SevenNet-l3i5 (machine-learned potential) gives a neutral native Pd interstitial in PdHfSi in Pnma (24-atom cell, from the pure elements) a formation enthalpy of 3.12 eV. vdW-DF2 gives the (001) face of AlTa2O6 in P4_2/mnm (4.5 Å film) (remark: doubtful: a missing or small moment may come from starting with too little spin, or none) a work function of 4.90 eV.